| Crystal | Symmetry | Case | Functional | Remark | Result |
|---|---|---|---|---|---|
| alpha-GeSe | Pnma | interstitial Ni | HSE06 hybrid DFT | a lower state may be missing; a further charge may be stable; a charge may not be stable; this method missed its lab check | highest thermodynamically stable charge state 2 e |
| Al7BN8 | Cm, No. 8 | Sb(Al) defect, chemically ordered alloy, 4b site, 4 N neighbors, mean bond length 1.90 Å | r2SCAN with HSE06 band edges | - | highest thermodynamically stable charge state 2 e |
| C-type dysprosium(III) oxide | - | Zr(Dy) defect, Wyckoff 8a site, 6-fold coordinated by O, mean neighbour distance 2.28 Å | HSE06 hybrid DFT | a lower state may be missing; a further charge may be stable; this method missed its lab check | highest thermodynamically stable charge state 1 e |
| rutile (titania) | - | Sb(Ti) defect | DD-RSH-CAM | a further charge may be stable; this method missed its lab check | highest thermodynamically stable charge state 1 e; lowest stable charge state 0.00 e |